r²SCAN+rVV10 run on Si (111) [Fd-3m]/InGaO3 (0001) [P63/mmc] interface finished: interfacial work of separation = 2.06 J m⁻², interfacial dipole shift = 0.10 eV
r²SCAN+rVV10 run on BaO2 (110) [I4/mmm]/BeF2 (10-10) [P3121] interface finished: interfacial work of separation = 0.73 J m⁻², shortest interatomic distance across the interface = 1.58 Å